DFT results

At the r2SCAN+rVV10 level, a surface Al atom (bonded to 5 O, and to N of the adsorbate; 0.2 Å below the adsorbate-free surface's top heavy atom) beside intact adsorbed pyridine on clean α-Al2O3(1-102) slab (coverage 0.82 per nm²) shows a shortest Al–O bond length of 1.79 angstrom, a length of the longest aluminum–oxygen bond of 2.05 angstrom and a d(Al–N_ads) of 2.00 angstrom.